Simulation summary

Formula	Case	Functional	Remark	Result
hydroxylated m-ZrO2(-111), bridging OH coverage 4.5 nm⁻²	reaction O-H* + Ru(tmm)(CO)3 → O-Ru(CO)3(tmm·H)* (Ru(tmm)(CO)3 = tricarbonyl(trimethylenemethane)ruthenium) at a full inhibitor layer of butylphosphonic acid (bound by BuPO3H2 + OH* → PC4H10O3* + H2O; 4.5 per nm²), less one molecule per cell,, supercell area of 1.33 nm²	optB88-vdW//r²SCAN+rVV10	not checked against measurements; the reference layer relaxed to a lower form	reaction energy from the separated reactants to the adsorbed products 1.73 eV
OH-terminated α-quartz SiO2(0001) with 9.7 geminal OH groups per nm²	ordered monolayer of the aminosilane C16H34F3NSi (O-H* + R-SiMe2(NMe2) → O-SiMe2R* + HNMe2, R = 12,12,12-trifluorododecyl), 1.95 × 10¹⁴ molecules/cm², 2 per cell	rev-vdW-DF2	this kind of calculation missed its lab check; such tilts were far too large	average tail tilt angle from the surface normal 68.5 °